Simulation summary

According to PBEsol, orthorhombic Ag2SnZn (No. 65) has a formation enthalpy of 0.07 eV per atom.
At the rSCAN level, TaTiNbAu (P4mm) (remark: doubtful: it includes the strain energy of another functional's geometry) shows a formation enthalpy of -0.17 eV per atom.